Formula, Space group, System, Theory, Remark, Result
CrPb2O5, No. 12, under uniaxial strain of +1.6% in the [100] direction, DFT (r2SCAN), -, longest distance from Cr to its first shell of neighbours 1.655 Å; mean transverse strain -0.459 %
CoCrO4 (cobaltous chromate), No. 63, "biaxial ε∥ = +2.4%, (010) plane", DFT (PBE), doubtful, longest distance from Cr to its first shell of neighbours 1.775 Å; strain normal to the (010) plane -6.517 %
MoCrSe6, No. 6, at p = 3 GPa, rVV10, -, longest distance from Cr to its first shell of neighbours 2.312 Å; change in volume -12.59 %
CrMn3O8, C2/m, +1.6% uniaxial strain along [001], DFT (PBE), -, longest distance from Cr to its first shell of neighbours 1.907 Å; mean transverse strain -0.686 %
CrI2, P21, -3% uniaxial strain along [100], PBE+D3(BJ), -, longest distance from Cr to its first shell of neighbours 2.723 Å; mean transverse strain 0.845 %
MoCr3, No. 65, under uniaxial strain of +2% in the [010] direction, DFT (PBEsol), -, longest distance from Cr to its first shell of neighbours 3.006 Å; mean transverse strain -0.585 %
Cr2OSI2, No. 25, -, r²SCAN+rVV10, -, longest distance from Cr to its first shell of neighbours 2.323 Å
CrTaS4, No. 65, under uniaxial strain of -0.75% in the [010] direction, DFT (PBEsol), -, longest distance from Cr to its first shell of neighbours 2.351 Å; mean transverse strain 0.117 %
AgCrO2, C2/m, -1.5% biaxial strain in the (010) plane, DFT (PBEsol), -, longest distance from Cr to its first shell of neighbours 1.969 Å; strain normal to the (010) plane 1.208 %
CrMnV2O8, C2/m, -1% biaxial strain in the (001) plane, DFT-LDA, -, longest distance from Cr to its first shell of neighbours 1.943 Å; strain normal to the (001) plane 0.839 %
CrNbS4, No. 65, -, DFT (PBEsol), -, longest distance from Cr to its first shell of neighbours 2.350 Å
CrO3, Ama2, -, PBE+D3(BJ), -, longest distance from Cr to its first shell of neighbours 1.756 Å